We ran r2SCAN on Dion–Jacobson CsBa₂Nb₃O₁₀ and found that its hole effective mass in the ab plane is 1.3 m0.
When CsLiSnSe₂ (C2/m, monoclinic) is calculated with r²SCAN+rVV10, the hole eff. mass (5° from a) is 0.66 m0, the hole effective mass along b is 3.0 m0 and the hole effective mass at 5° from the c* axis is 8.6 m0.
We ran r2SCAN on Gd2WO6 (P2/c) and found that its hole effective mass along b is 3.7 m0 and its hole effective mass along a is 16 m0.
We ran r2SCAN on Fr₃K(SeO₃)₂ (P3̄m1, trigonal) and found that its hole effective mass in the ab plane is 26 m0 and its c-axis hole effective mass is 2.1 m0.